Q: What does transition-state theory on rev-vdW-DF2//r²SCAN+rVV10 give for the reaction CH3* + H* → CH4(g) (recombinative desorption) at two bonded surface atoms (In-CH3 and N-H) on otherwise bare InN(101̄0) (lateral cell area of 1.61 nm²) (remark: r2SCAN+rVV10 missed its lab check on barriers)?
A: The decadic logarithm of the kinetic constant for passing over the barrier, k in s⁻¹, at 400 °C is -3.3, the decadic logarithm of the kinetic constant for passing over the barrier, k in s⁻¹, at 550 °C is -0.3 and the decadic logarithm of the kinetic constant for passing over the barrier, k in s⁻¹, at 700 °C is 1.8.

Task: estimate the LAK on r²SCAN geometries result for a Zn atom (neighbours O at 1.96, 2.08 and 2.12 Å; H at 1.62 Å; nearest metal Zn at 2.88 Å; 1.62 Å from the defect) at an O vacancy with one H 4.0 Å away (charge -1; as H on metal; the missing O was bonded to 1 In, 1 Ga and 1 Zn; the metals nearest to the vacant site are Ga at 1.4 Å, In at 1.7 Å, Zn at 2.2 Å, Zn at 3.3 Å and In at 3.5 Å) in amorphous form of InGaZnO₄ (remark: such values missed their lab check; a learned potential made the glass; metals trap two of the electrons, and in HSE06 such forms are almost never as stable as charge +1).
Answer: ⁶⁷Zn quadrupole coupling constant (C_Q) 21.9 MHz and asymmetry parameter η of the electric field gradient tensor 0.14

Q: What does r2SCAN give for interstitial Al (Alᵢ) diffusion in ZB InP (path: the lowest for long-range travel, charge +1) (remark: a rival form or path lies close; this method missed its lab check)?
A: The migration volume (positive if pressure raises the barrier) is -5.0 Å^3, the strain derivative of the migration barrier for biaxial strain in the (001) plane (tensile positive) is 19 meV/%, the lowest (signed) strain coefficient of the migration energy among orientations, under uniaxial tension along [110] is -24 meV/% and the upper limit over orientations of the slope of hopping barrier versus tensile strain, uniaxial loading along [110] is 43 meV/%.

Task: estimate the r2SCAN result for an O atom (bonded to 2 In and 1 Ga at 1.80 to 2.18 Å) in In-Ga-O in the amorphous phase (In:Ga at. ratio 1:1) (undefected host, quenched structure no. 6) (remark: such values missed their lab check; a learned potential made the glass).
Answer: nuclear quadrupole coupling constant C_Q of ¹⁷O 5.40 MHz and asymmetry parameter η of the electric field gradient tensor 0.43

Q: What does HSE06 give for Cu replacing Hf in hafnon (HfO₄Si) (charge -1, spin 1, about C2v symmetry, nucleus: Si with 4 O at 1.61 to 1.63 Å, 2.67 Å from the atom with the most spin) (remark: the isotropic part lacks core polarization)?
A: The weakest principal silicon-29 hyperfine coupling is 9.90 MHz, the ²⁹Si hyperfine parameter A_2 (principal values ordered by magnitude) is 9.97 MHz and the ²⁹Si principal hyperfine coupling constant of largest magnitude is 11.9 MHz.

Task: estimate the LDA result for antipolar orthorhombic (Pbca) ZrO2 with Mg on 3.12% of the cation sites and Mo on 3.12% of the cation sites (stress-free, one quasi-random Zr30MgMoO64 cell) (remark: not checked against measurements).
Answer: energy referenced to the polar Pca21 structure -13.6 meV per formula unit

Task: estimate the HISS result for the Ge_2O≡Ge• dangling bond with added NH₂, near the GeO₂/Ge(001) interface (0.8 angstroms inside the germanium from interface 1) (remark: one site in one model; shallow levels aren't counted; a lower structure may be missing; the passivant also bonds to other atoms; its depth differs with its charge).
Answer: charge state of lowest formation energy over the whole Ge band gap 0.00 e

Task: estimate the r²SCAN on HSE06 geometries result for a substitutional Nb dopant in diamond-cubic Ge (space group Fd3̄m) (at the measured lattice, charge -1, spin 1, about Td symmetry, nucleus: Nb with 4 Ge at 2.53 Å, part of the defect and with the most spin) (remark: transition-metal guests' couplings missed their lab check; a mean over unlike nuclei or directions; the orbital term is left out, and may be large; in a test radical the isotropic part was over 25% off the all-electron value).
Answer: axial part (A∥ − A_iso)/2 of the niobium-93 hyperfine tensor 0.00 MHz

Q: What does PBEsol give for Sc,H-codoped monoclinic ZrO₂ (P21/c) with Sc on 3.12% of cation sites and H on 1.56% of anion sites (0 GPa, Zr₃₁ScO₆₃H quasirandom supercell, single configuration) (remark: not checked against measurements)?
A: The shortest pseudocubic lattice parameter is 5.130 Å, the second-longest pseudocubic lattice parameter is 5.203 Å and the long-axis lattice parameter of the pseudocubic cell is 5.296 Å.

Q: What does LC-ωPBE give for a Si dangling bond (backed by three O) near the interface of SiO2 on Si0.75Ge0.25(110) strained to Si (4.3 Å into the amorphous SiO2 from interface 2, total charge 0, reaction: Si• + HCl → Si-Cl + H) (remark: one path at one site in one model; an end point may not be fully relaxed; not checked against measurements)?
A: The E_IS − E(DB⁰) − E(HCl, gas) is 0.76 eV, the formation energy of the final state from the neutral dangling bond and gas-phase HCl is -0.15 eV and the ΔE(∞), reactants and products each at infinite separation is -0.21 eV.

Q: What does TASK give for O vacancy with added F near the amorphous Al₂O₃/amorphous SiO₂ interface (0.5 Å deep in a-SiO₂, measured from interface 1) (remark: one site in one model; a metastable level in HSE06; includes a wider rearrangement of the stack; the same calculation in HSE06 missed its lab check)?
A: The +1/0 trap level above the valence band edge of amorphous Al₂O₃ is 4.53 eV and the 0/-1 trap level above the valence band edge of amorphous Al₂O₃ is 3.05 eV.

Q: What does binary-encounter-Bethe (BEB) theory on G0W0 levels//ωB97X-D3(BJ) give for gaseous Ru(CO)(N2) (name: carbonyl(dinitrogen)ruthenium) (remark: not checked against measurements)?
A: The total electron ionization (EI) cross-section maximum is 13.7 Å² and the electron energy E_max at peak ionization cross section is 79 eV.

Task: estimate the G0W0@ωB97X-D3(BJ)//ωB97X-D3(BJ) result for gaseous CuCl(py) (name: chloro(pyridine)copper) (remark: not checked against measurements).
Answer: E_B of occupied level 7 (numbered from the HOMO, degenerate levels grouped) 10.9 eV, E_B of occupied level 8 (numbered from the HOMO, degenerate levels grouped) 11.9 eV, E_B of occupied level 9 (numbered from the HOMO, degenerate levels grouped) 13.0 eV, E_B of occupied level 10 (numbered from the HOMO, degenerate levels grouped) 14.3 eV, E_B of occupied level 11 (numbered from the HOMO, degenerate levels grouped) 15.1 eV and E_B of occupied level 12 (numbered from the HOMO, degenerate levels grouped) 15.7 eV

Task: estimate the r²SCAN+rVV10//rev-vdW-DF2 result for the reaction RuCp2* → Ru(Cp)* + (Cp)* on Ru(10-15) precovered with 11.8 H per nm² (lateral cell area: 1.69 nm²) (remark: the same calculation in rev-vdW-DF2 missed its lab check on clean surfaces' barriers; it binds differently on the clean surface).
Answer: difference in gas-referenced transition-state energy between the covered and clean surfaces (covered − clean) 1.34 eV

Task: estimate the G₀W₀@r²SCAN + r²SCAN+rVV10 relaxation energies result for B on Se's site in cristobalite-like GeSe2 (space group I-42d) (remark: a charge may not be stable; not converged with the cell's size; not checked against measurements).
Answer: (-2/-1) double acceptor level above the valence band 2.09 eV and (-3/-2) triple acceptor level above the valence band 2.24 eV

Q: What does r²SCAN+rVV10 give for a gain peak (mostly the wag of NH2 bonded to Mo and N) in the infrared difference spectrum (after less before, reacting groups only, field normal to the surface, 20 cm-1 line width) of the step N2H4 → NHNH2* + H* (N2H4 dissociates at a bond to H) on Mo(110) with a (2×1) half-layer of O in threefold hollows (A_cell = 1.1 nm²) (remark: not checked against measurements; the product may have lower forms)?
A: The infrared intensity per cell of a single line as high as the gain peak is 19 km/mol.